Simulation summary

Within PW6B95-D3(BJ)//ωB97X-D3(BJ), the product complex (PC) for the ligand exchange GeH4(g) + AlI3(g) → GeH3I(g) + AlHI2(g) (singlet state) (remark: not checked against measurements) is found to have an enthalpy relative to the separated reactants at 298 K of 18.4 kJ/mol.
Within HSE, a complex of La substituting for Hf and La substituting for Hf in baddeleyite-type HfO2 (charge -1, spin 1/2, about C1 symmetry, nucleus: O with 2 Hf at 2.08 to 2.12 Å and 2 La at 2.38 to 2.39 Å, 2.52 Å from the atom with the most spin) (remark: this charge is never the stable one) is found to have a smallest-magnitude principal value of the ¹⁷O hyperfine tensor of 1.79 MHz, an intermediate-magnitude principal value of the ¹⁷O hyperfine tensor of 1.91 MHz, a largest-magnitude principal value of the ¹⁷O hyperfine tensor of -22.3 MHz and a core contribution to the ¹⁷O Fermi contact term of 6.56 MHz.
Within B2GP-PLYP-D3(BJ)//ωB97X-D3(BJ), the Cr(CO)2⁻ + C6H6 channel of dissociative attachment to Cr(C6H6)(CO)2 in the gas phase (remark: not checked against measurements; a ground state's spin is unsure; spin-contaminated) is found to have a reaction threshold energy from thermochemistry at 0 K of 1.55 eV.
Within r2SCAN-D4//ωB97X-D3(BJ), the vapor-phase oxidative addition (OA) step Mo(CH2CHCHCH2)2 + HI → MoH(CH2CHCHCH2)2I (remark: the same calculation in ωB97M-V missed its lab check on activation energies) is found to have an enthalpy of activation at 298 K (triplet pathway, from separated reactants) of -2.3 kJ/mol.
Within r2SCAN+rVV10, an unsupported slab model of β-Ga2O3(010) built from 10 cation layers of the C2/m crystal (orientation given for a 12.2 × 3.0 × 5.8 Å bulk cell, top and bottom each with 2 × (O exchanged for 2 Cl) per 69 Å²) (remark: not checked against measurements) is found to have a cation Bader charge averaged over cation layer 1 on both sides (layer 1 = outermost) of 1.82 e, a cation Bader charge averaged over cation layer 2 on both sides (layer 1 = outermost) of 1.92 e, a cation Bader charge averaged over cation layer 3 on both sides (layer 1 = outermost) of 1.96 e, a cation Bader charge averaged over cation layer 4 on both sides (layer 1 = outermost) of 1.95 e and a cation Bader charge averaged over cation layer 5 on both sides (layer 1 = outermost) of 1.96 e.
Sc migration by the vacancy mechanism in TiC (Fm-3m) (on Ti's site, paired with a vacancy of Ti, rich limits set by the pure elements or spontaneous vacancies, ignoring other compounds) was studied in PBEsol on r2SCAN geometries (remark: the same calculation in r2SCAN missed its lab check; an upper bound; a lower path may be missing; diffusion in real samples may be far faster), where its activation energy for diffusion including vacancy formation in the titanium-rich limit equals 10.74 eV and its activation energy for diffusion including vacancy formation in the carbon-rich limit equals 10.07 eV.
Within HSE, a host nitrogen atom close to the Si4O5N2/Si(001) interface (0.1 Å into the amorphous Si4O5N2 from interface 2, total charge +1, reaction: H in a bond of the channel → H on the interface's N) (remark: one path at one site in one model; not checked against measurements) is found to have an activation energy for the reverse reaction, Ea,r of 1.98 eV.
Within RPBE on rescaled r2SCAN geometries, cleavage along the (111) plane of CuZn (Pm-3m) (cleaved between atomic layers 0.84 Å apart, one surface Zn-terminated and the other Cu-terminated) (remark: not checked against measurements) is found to have an ideal work of separation W_sep to create two unrelaxed surfaces of 2.56 J/m2 and a σ_max of the rigid traction–separation curve (estimated at the r²SCAN peak position) of 14.5 GPa.
An O atom (bonded to 1 In, 1 Ga and 1 Zn; 3.82 Å from the defect) at an O vacancy holding one H (charge -1; as H on metal; the missing O was bonded to 3 In and 1 Zn; nearest metals In at 2.1 Å, In at 2.1 Å, In at 2.4 Å, Zn at 2.4 Å and Zn at 3.0 Å) in amorphous InGaZnO4 was studied in LAK on r2SCAN geometries (remark: such values missed their lab check; a learned potential made the glass; it may ionize in a larger cell; metals trap two of the electrons, and in HSE06 such forms are almost never as stable as charge +1), where its ¹⁷O C_Q equals -3.50 MHz.
Within HSE, a complex of Ge substituting for Al and Si substituting for Al in AlN (charge -1, spin 1/2, about Cs symmetry, nucleus: Al with 4 N at 1.83 to 1.95 Å, 3.24 Å from the atom with the most spin, mean of 2 alike) (remark: this charge is never the stable one) is found to have a ²⁷Al CQ of 3.62 MHz, a quadrupole asymmetry parameter of 0.45, an integrated spin magnetization in the atom's Voronoi volume of 0.005 electrons, a Ns↑ − Ns↓ in the atom's PAW sphere of 0.001 electrons, a p-orbital spin population in the atom's PAW sphere of 0.001 electrons and a Nd↑ − Nd↓ in the atom's PAW sphere of 0.001 electrons.
An atomic I adsorbate on the (0001)-oriented surface of Ru (P6_3/mmc) (close-packed A step with fourfold microfacet, stepped (01-19) without reconstruction (A and B steps alternate, average terrace width 10.5 Å), I* in a terrace-center hcp hollow, 3-fold coordinated by terrace Ru, 8.1 Å of step per I*) was studied in GGA-PBEsol (remark: not checked against measurements), where its relative energy ΔE with respect to the most favorable terrace site equals 0.06 eV.
Within ωB97X-D3(BJ), the reactant complex of the gas-phase protolysis Al(C2H5)(OH)2 + H2O → Al(OH)3 + C2H6 (singlet) is found to have a ΔS(298 K, 1 bar) relative to separated reactants of -125.3 J/(mol K) and an overall charge on the first reactant's atoms by Hirshfeld (stockholder) partitioning of -0.26 e.
Within PBEsol on HSE06 geometries, Co substituting for Si in 3C-SiC (3C polytype, charge -1, spin 2, about D2d symmetry, nucleus: Si with 4 C at 1.85 to 1.89 Å, 3.08 Å from the atom with the most spin, mean of 8 alike) (remark: not a gapped ground state in this method; the isotropic part lacks core polarization) is found to have a ²⁹Si isotropic hyperfine coupling constant of -2.79 MHz and an anisotropic ²⁹Si hyperfine constant b (A∥ = a + 2b) of -0.53 MHz.
Within r2SCAN+rVV10, Y on Cd's site in zinc-blende CdTe (F-43m) is found to have a Bader charge of the Y atom in charge state +1 of 1.85 e.
A complex of F substituting for O and H in an interstitial position in alpha-Al2O3 (R-3c) (total magnetization (μB): 1 for q = +3, 0 for q = +2, metastable minimum for q = +3) was studied in DD-r2SCAN (remark: the pair isn't bound at some charges), where its E(3+/2+) - E_VBM equals 1.17 eV and its E_CBM - E(3+/2+) equals 8.98 eV.
B at a vacancy trap site in Au (Fm-3m) (B neighboring 5 Au, incl. vacancy formation, μ_B from B2H6 with H2 as product) was studied in PBEsol on rescaled r2SCAN geometries (remark: not checked against measurements), where its solution energy without ZPE correction equals 2.17 eV and its solution energy with zero-point vibrational energy (ZPVE) evaluated at the r2SCAN level equals 1.83 eV.